formula & symmetry & method & remark & result \\
\hline
Pd2MnGa & Fm-3m & rVV10 & - & net moment 1.0 μB per atom \\
Cd2 P4 Sr3 & C2/m & DFT (LDA) & doubtful: it includes the strain energy of another functional's geometry & energy of formation -0.9 eV per atom \\